Calculated properties

Q: What does rev-vdW-DF2 give for the reaction cyclo[CH(Si)CHCHCHCH]* → (Cp)* + Si* on Si-terminated Mo3Si(110)?
A: The Si–C distance in the transition state, breaking bond is 2.19 Å, the imaginary frequency of the transition state (magnitude, rigid slab) is 81 cm^-1, the net Bader charge on the adsorbate in the activated complex is -0.20 e and the zero-point energy correction to the forward activation energy is -0.03 eV.

Task: estimate the rev-vdW-DF2 result for the decomposition of adsorbed cyclic CH(SiH2)CHCHCHCH to adsorbed cyclopentadienyl and adsorbed SiH2 on the silicon-terminated (011) surface of IrSi (axes ordered b < a < c) (remark: the saddle is mainly another motion than the bond's breaking).
Answer: Si–C distance in the transition state, breaking bond 1.94 Å, imaginary frequency of the transition state (magnitude, rigid slab) 76 cm^-1, net Bader charge on the adsorbate in the activated complex -0.27 e and zero-point energy correction to the forward activation energy 0.00 eV